DFT results

compound & symmetry & functional & cell volume per atom [Å3/atom] \\
\hline
AuAl & P6$_3$/mcm, #193 & DFT-r2SCAN & 18.8 \\
B$_3$NPAs & Cm, #8 & PET-MAD-S 1.6 (machine-learned potential) & 10.9 \\